First-principles data

Within DD-PBE0, one H2O molecule incorporated in a-In2O3 (intact or as two OH groups) (Fermi level at the conduction band minimum, against water vapour) (remark: a learned potential made the glass; not checked against measurements, and a related check on crystals missed; without dispersion) is found to have a standard deviation over sites beside voids of the formation energy (charge 0, as two hydroxyls) of 0.29 eV and a standard deviation over sites beside voids of the formation energy (charge 0, as a whole molecule) of 0.25 eV.